Calculated properties

compound & symmetry & method & density of states within about 0.4 eV of the Fermi energy [states/eV per atom] \\
\hline
Al$_{2}$C$_{3}$HfTi$_{4}$ & R3m, #160 & r2SCAN+SOC & 0.320 \\